First-principles data

[DFT (r2SCAN)] HfIn (R-3m), (01-12) surface: E_vac − E_F = 4.2 eV
[DFT (r2SCAN)] Zn7Ag6(110) slab (#139): E_vac − E_F = 4.6 eV
[DFT-PBEsol] Ir3Si (I4/mcm), (103) surface: E_vac − E_F = 5.1 eV
[DFT (r2SCAN)] In5Ag2Na(103) slab (#71): E_vac − E_F = 4.0 eV
[DFT (r2SCAN)] Ni7Li3P4(112) slab (#12), without spin polarization: E_vac − E_F = 4.6 eV
[DFT (r2SCAN)] Sc4AsS3(100) slab (#139): E_vac − E_F = 3.0 eV
[DFT (r2SCAN)] TaZrC2(001) slab (#141): E_vac − E_F = 3.4 eV
[DFT (r2SCAN)] CoGe2 (Cmce), (311) surface, no spin: E_vac − E_F = 4.7 eV
[DFT (r2SCAN)] Ga2Mg3La(11-2) slab (#12): E_vac − E_F = 3.5 eV
[DFT (r2SCAN)] Cu4Nb5Si4(100) slab (#87): E_vac − E_F = 4.4 eV
[DFT (r2SCAN)] Ag4Mg3(107) slab (#139): E_vac − E_F = 4.1 eV
[DFT (r2SCAN)] InCu2Sr2(013) slab (#71): E_vac − E_F = 3.0 eV
[DFT (r2SCAN)] AuNb3(111) slab (#223): E_vac − E_F = 4.0 eV
[r2SCAN+rVV10] W3Ta(114) slab (#71): E_vac − E_F = 4.5 eV
[DFT (r2SCAN)] Co2FeSc(10-14) slab (#166): E_vac − E_F = 3.5 eV
[DFT (r2SCAN)] Sc2RuZn3 (R-3m), (21-31) surface: E_vac − E_F = 3.6 eV
[DFT (r2SCAN)] Cu3AsSe2S2(30-1) slab (#5): E_vac − E_F = 5.5 eV
[DFT (r2SCAN)] Ag4Zn3 (I4/mmm), (105) surface: E_vac − E_F = 4.4 eV
[r2SCAN+rVV10] Cd2Na13(110) slab (#2): E_vac − E_F = 2.9 eV
[DFT (r2SCAN)] Ti3Al (P63/mmc), (10-10) surface: E_vac − E_F = 3.5 eV
[DFT (r2SCAN)] Y2Ge5(114) slab (#59): E_vac − E_F = 3.7 eV
[DFT (r2SCAN)] Cu2ZnMnTe4 (I-42m), (102) surface: E_vac − E_F = 5.5 eV
[DFT (r2SCAN)] Tb2Rh6Si (Fm-3m), (331) surface: E_vac − E_F = 4.0 eV
[DFT (r2SCAN)] TaTi4N4(310) slab (#87): E_vac − E_F = 3.0 eV